Computed values

rev-vdW-DF2 gives Al(CH3CH(CH2)CH3)2(EtCp)(a) → Al(CH3CH(CH2)CH3)(EtCp)(a) + CH3CH(CH2)CH3(a) on aluminum/Ru-terminated RuAl(110) (remark: this method missed its lab check; an adsorbate's ring lies on the surface, and has nearly left its metal) an activation barrier from the adsorbed reactant of 0.27 eV. RPBE//rev-vdW-DF2 predicts that the reaction CoH(PF3)4* → Co(PF3)4* + H* on Co/Si-terminated CoSi(100) precovered with 14.1 Si per nm² (1.56 nm² cell) (remark: the surface itself rearranges; the reactant is unbound in this method, so this means little) has an activation barrier from the adsorbed reactant of 0.44 eV. RPBE//rev-vdW-DF2 gives the reaction N2H4* → 2 NH2* on Ir(211) precovered with 9.1 NH per nm² (1.09 nm² cell) (remark: the barrier may be too high, as the path starts above the reactants' lowest state; the saddle has no imaginary mode on a rigid slab; the layer rearranges into a higher form than its reference, and a lower one may exist; the barrier may be too low, as DFT didn't follow the whole path) an activation barrier from the adsorbed reactant of 1.14 eV and an energy of the transition state less that on the clean surface, both relative to the gas of 2.04 eV. optB88-vdW//rev-vdW-DF2 predicts that CoH(PF3)2(ads) → Co(PF3)2(ads) + H(ads) on CoSi2(110) with mixed Co/Si termination (remark: the same calculation in rev-vdW-DF2 missed its lab check) has an activation barrier from the adsorbed reactant of 0.34 eV. RPBE//rev-vdW-DF2 gives the reaction AlClI* → AlI* + Cl* on Al-terminated D023-ZrAl3(110) an activation barrier from the adsorbed reactant of 0.29 eV. rev-vdW-DF2 gives the reaction Ru(EtCp)(dmpd)* → Ru(cyclo[C(CHCH3)CHCHCHCH])(dmpd)* + H* on Ru(0001) precovered with 7.5 CO per nm² (1.59 nm² cell, dmpd: 2,4-dimethylpentadienyl) (remark: this method missed its lab check on clean surfaces' barriers) an activation barrier from the adsorbed reactant of 0.31 eV and an energy of the transition state less that on the clean surface, both relative to the gas of -0.38 eV. rev-vdW-DF2 predicts that the reaction Al(CH3CH(CH2)CH3)(hfac)* → Al(CH3CH(CH2)CH3)* + hfac* on Al/Cu-terminated η2-CuAl(001) (axes b < c < a) (hfac: hexafluoroacetylacetonate) (remark: this method missed its lab check; a lower path, on which other bonds change too, may exist; further bonds break past the saddle) has an activation barrier from the adsorbed reactant of 1.84 eV. optB88-vdW//rev-vdW-DF2 predicts that the reaction Sc(CH3)Cp2* → ScCp2* + CH3* on Al/Sc-terminated Al3Sc(111) (remark: the same calculation in rev-vdW-DF2 missed its lab check; an adsorbate's ring lies on the surface, and has nearly left its metal) has an activation barrier from the adsorbed reactant of 0.25 eV. optB88-vdW//rev-vdW-DF2 gives the reaction Si(CH3)3(OCH(CH2N(CH3)2)(CH3))* → Si(CH3)2(OCH(CH2N(CH3)2)(CH3))* + CH3* on Cu(111) (remark: the same calculation in rev-vdW-DF2 missed its lab check) an activation barrier from the adsorbed reactant of 1.86 eV and an energy of the transition state relative to the gas-phase reactant of 0.70 eV. r²SCAN+rVV10//rev-vdW-DF2 predicts that the reaction H2O* → OH* + H* on Si-terminated IrSi(011) (axes b < a < c) precovered with 5.1 OH per nm² (1.57 nm² cell) (remark: the same calculation in rev-vdW-DF2 missed its lab check on clean surfaces' barriers) has an activation barrier from the adsorbed reactant of 1.04 eV and an energy of the transition state relative to the gas-phase reactant of 0.25 eV. r²SCAN+rVV10//rev-vdW-DF2 predicts that the reaction SiHI3* → SiHI2* + I* on Ni-terminated δ-Ni2Si(100) (axes b < a < c) precovered with 2.9 PF3 per nm² (1.05 nm² cell) (remark: the same calculation in rev-vdW-DF2 missed its lab check on clean surfaces' barriers; the layer rearranges into a higher form than its reference, and a lower one may exist; an adsorbate has partly split; an adsorbed state may be short-lived) has an activation barrier from the adsorbed reactant of 0.32 eV. optB88-vdW//rev-vdW-DF2 predicts that the splitting of surface-bound Ta(CH3)3Cl2 into adsorbed Ta(CH3)3Cl and one chlorine adatom on the aluminum-terminated (110) face of Al3Ta precovered with 17.2 hydrogen atoms per square nanometer (1.4 nm² cell) (remark: the same calculation in rev-vdW-DF2 missed its lab check on clean surfaces' barriers; the surface itself rearranges; the layer rearranges into a higher form than its reference, and a lower one may exist; the barrier may be too high, as the path starts above the reactants' lowest state; the search may have missed a lower arrangement of the layer; may include a further rebuilding of the surface) has an activation barrier from the adsorbed reactant of 0.80 eV.